First-principles data

Calculations on the Si-Si bond-cleavage reaction of Si(OH)₃-SiH₂PH₂ with OH⁻ in aqueous medium (P-doped Si cluster model) (3 additional explicit water molecules, 1 M etchant, associative mechanism) with DLPNO-CCSD(T)/CBS//B3LYP-D4 plus ωB97M-V/SMD solvation (remark: this method missed its lab check) yield a Gibbs free energy of association of the separated reactants into the reactant complex at 25 °C of -17.6 kJ/mol, a Gibbs energy of activation for TS1 measured from the separated reactants (Si-O formation and H transfer, 25 °C) of 40.7 kJ/mol, a ΔG of the first intermediate (adduct) vs. separated reactants at 25 °C of 12.4 kJ/mol, a ΔG of the second intermediate vs. separated reactants (bond broken, new group bound to the center, 25 °C) of -23.3 kJ/mol, a ΔG‡ for H transfer via TS3 measured from the separated reactants at 25 °C of -11.0 kJ/mol and a ΔGPC relative to isolated reactants (T = 25 °C) of -115.4 kJ/mol.
Calculations on a surface N atom (bonded to 3 Al, and to N of the adsorbate; 0.1 Å below the adsorbate-free surface's top heavy atom) beside intact adsorbed N2O on clean AlN(10-10) surface (coverage 1.08 × 10¹⁴ cm⁻²) with HSE06 ΔSCF on r2SCAN+rVV10 geometries (remark: its lab check passed, but had no case like this) yield a N 1s core-level binding energy (CLBE, from the surface's pre-adsorption vacuum level, aligned to one measured peak) of 402.63 eV and a N 1s chemical shift referenced to the substrate's own N 1s line of 1.51 eV.
Calculations on SiCl₄* dissociation into SiCl₃* and Cl* on Si-terminated TaSi₂(10-12) with 15.7 preadsorbed F atoms per nm² (slab cell with a surface area of 1.53 nm²) with r2SCAN+rVV10//rev-vdW-DF2 (remark: the same calculation in rev-vdW-DF2 missed its lab check on clean surfaces' barriers; the surface itself rearranges; the layer rearranges into a lower form than its reference; the layer has a lower arrangement that the search missed; the barrier may be far too high, as the path may not begin at the reactant's lowest pose; counts from the reactant's rearranged layer; the top may be too high, as its layer is in a higher form than the reactant's; the search may have missed a lower arrangement of the layer; may include a further rebuilding of the surface) yield a forward activation barrier from the adsorbed reactant of 2.09 eV.
Calculations on the reaction Ir(MeCp)(chd)* → Ir(MeCp)* + chd* on Ir(211) precovered with 7.7 O per nm² (1.82 nm² cell, chd: 1,3-cyclohexadiene) with RPBE//rev-vdW-DF2 (remark: the barrier may be far too high, as the path may not begin at the reactant's lowest pose; DFT didn't follow the whole path; it binds differently on the clean surface; the clean surface's value is doubtful; the top lies below the separated reactants or products) yield a change in apparent activation energy relative to the clean surface, both measured from the gas phase of 1.83 eV.
Calculations on CuZn in Pm-3m, No. 221 (tensile axis ∥ [100], all other σij = 0) with DFT (r2SCAN) yield a volume strain εV in tension at ε = 7.5% of 0.1 %.
Calculations on the formation of the [Ag(C₂O₄)(H₂O)₂]⁻ anion by H⁺ release from aqueous [Ag(C₂HO₄)(H₂O)₂] (ligand, in any protonation state: oxalate) with ωB97M-V/SMD//B3LYP-D4 with 12 explicit outer waters (remark: this method missed its lab check; the method's mean absolute error on like measurements is 1.6 log units) yield an acid dissociation constant (pKa) at 25 °C of 2.2 and a ΔrG° at 25 °C of 12.5 kJ/mol.
With rev-vdW-DF2, we obtain for the reaction HfCpCl3* → HfCpCl2* + Cl* on Hf/N-terminated HfN(100) a d(Hf–Cl) at the transition state for the bond being cleaved of 3.34 Å, a ν‡ (magnitude of the imaginary frequency, fixed slab) of 67 1/cm, a net Bader charge of the adsorbate at the transition state of -1.06 e and a ΔE_ZPE‡ for the forward reaction of -0.02 eV.
Calculations on the gas-phase ligand-exchange reaction Hf(N(CH₃)₂)4 + SiH(CH₃)₃ → HfH(N(CH₃)₂)3 + Si(CH₃)₃(N(CH₃)₂) with ωB97M-V//ωB97X-D3(BJ) (remark: not checked against measurements) yield an enthalpy of the singlet transition state relative to the separated reactants at 298 K of 36.8 kJ/mol.
With rev-vdW-DF2, we obtain for N₂ adsorbed on the Mo(110) surface with 2.3 preadsorbed acetylacetonate ligands per nm² (1.75 nm² cell, acac: acetylacetonate) (remark: this method missed its lab check on clean surfaces; the layer rearranges into a higher form than its reference, and a lower one may exist; the layer has a lower arrangement that the search missed; the clean surface's cell may differ in width) a ΔE_ads relative to the clean surface (positive = weaker adsorption) of 0.36 eV.
Calculations on In–O bond cleavage by F⁻ in the indium silicate cluster model In(OH)₂(H₂O)-OSi(OH)₃ in aqueous solution (pathway with the entering group first bound to the metal, at 1 M etchant with 3 more explicit waters) with ωB97M-V/SMD//B3LYP-D4 (remark: this method missed its lab check; the metal has fewer neighbors than in many solids, so may react far more easily than its film; the metal may hold too few waters; ωB97M-V's barriers on metals are below measured ones; forms with a further bridge, which can be much lower, were left out) yield a gas-phase electronic term ΔE‡_gas of the Gibbs energy of activation at 25 °C of 82.7 kJ/mol, an implicit-solvent correction to the activation free energy at 25 °C of -31.7 kJ/mol and a zero-point energy contribution to the Gibbs free energy of activation at 25 °C of -23.7 kJ/mol.
With DFT (PBEsol), we obtain for the band of the bend of OH bonded to Si (mixed with the Si-O stretch of OH bonded to Si; the lower in wavenumber of 2 such; 2 modes per cell) at the reacting site after the step O-H* + (O)2Hf(C5H5)(NMe2)* → (O)3Hf(C5H5)* + HNMe2 (earlier: HfCp(NMe2)3 binds at O-H and loses NMe2 as HNMe2, then the grafted group loses NMe2 as HNMe2 to another O-H) on amorphous SiO₂ with 4.1 OH/nm² (1.5 nm² per periodic cell) (remark: such values missed their lab check in r2SCAN+rVV10; one small patch, and a learned potential made the glass; the product may have lower forms) an ω_harm (intensity-weighted mean) of 857 1/cm.
With DD-r2SCAN, we obtain for an oxygen–hydrogen defect pair (O_C–Hᵢ) in 4H-SiC in P6₃mc, No. 186 (C k-site, spin moment 0 μB at q = +1, 1 μB at q = 0, not the ground-state structure at q = +1 but a metastable one) (remark: the carrier changes its orbital on the way; from an extrapolated curve; such barriers missed their lab check, and real ones can be far lower) a classical electron capture barrier at charge +1 from the configuration coordinate diagram of 0.00 eV.